We ran r²SCAN on CaHfO3 (Imma, no. 74) (remark: without LO-TO splitting) and found that its highest Γ-point phonon frequency is 814 cm-1.